Simulation summary

Crystal	Space group	Theory	Volume per atom [A^3/atom]
Pt2InTe3	P-3m1	r²SCAN+rVV10	24.8
InCoHf₂	P4/mmm	GGA-PBEsol	18.1
Y₆C₃Se₂	C2/m	rev-vdW-DF2	21.1
V₄NiCuO₁₂	C2	r²SCAN+U	13.1